DFT results

c-boron nitride, boron vacancy defect complexed with a carbon-on-boron substitution (Vac$_{B}$–C$_{B}$), charge +1, spin 3/2, about Cs symmetry, nucleus: B with 4 N at 1.53 to 1.58 Å, 1.53 Å from the atom with the most spin, mean of 4 alike by PBEsol on HSE06 geometries => isotropic ¹¹B hyperfine coupling a -4.55 MHz, axial ¹¹B hyperfine coupling b (A∥ = a + 2b) 0.94 MHz, quadrupole coupling eQVzz/h of ¹¹B 0.31 MHz, net spin on the atom (in its Voronoi cell) 0.002 electrons